Computed values

With r²SCAN, we obtain for Y6C2PTe3 in C2/m an elastic constant (C11) of 161 GPa, an elastic constant (C12) of 43.8 GPa, an elastic constant (C13) of 50.0 GPa, an elastic constant (C22) of 162 GPa, an elastic constant (C23) of 49.6 GPa and an elastic constant (C33) of 158 GPa. Calculations on C18H18N2S2 in Cc with r2SCAN+rVV10 yield a volume of 9.8 Å³/atom.